r2SCAN+rVV10 run on unsupported (110) nanosheet comprising 8 cationic layers of orthorhombic Pca21-Hf0.5Zr0.5O2, polar axis c, Hf and Zr in alternate planes, at +3% biaxial strain, bare (remark: not checked against measurements) finished: mean QTAIM charge of the cations in cation plane 1 from the surface (top and bottom averaged) = 2.59 e, mean QTAIM charge of the cations in cation plane 2 from the surface (top and bottom averaged) = 2.66 e, mean QTAIM charge of the cations in cation plane 3 from the surface (top and bottom averaged) = 2.67 e, mean QTAIM charge of the cations in cation plane 4 from the surface (top and bottom averaged) = 2.68 e
r2SCAN+rVV10 run on a free-standing (001) film of 6 cation layers cut from tetragonal (P42/nmc) ZrO2, indexed on a 3.6 × 3.6 × 5.2 Å cell, with 1 × (O added as a peroxide) on each face per 26 Å² cell (remark: not checked against measurements) finished: mean QTAIM charge of the cations in cation plane 1 from the surface (top and bottom averaged) = 2.62 e, mean QTAIM charge of the cations in cation plane 2 from the surface (top and bottom averaged) = 2.68 e, mean QTAIM charge of the cations in cation plane 3 from the surface (top and bottom averaged) = 2.68 e
r2SCAN+rVV10 run on free-standing (110) slab of tetragonal (P42/nmc) HfO2 with 6 cation layers, indexed on a 3.6 × 3.6 × 5.2 Å cell, at +3% biaxial strain, bare, held to its symmetry (remark: not checked against measurements; keeps its phase only while its symmetry is held) finished: mean QTAIM charge of the cations in cation plane 1 from the surface (top and bottom averaged) = 2.61 e, mean QTAIM charge of the cations in cation plane 2 from the surface (top and bottom averaged) = 2.67 e, mean QTAIM charge of the cations in cation plane 3 from the surface (top and bottom averaged) = 2.66 e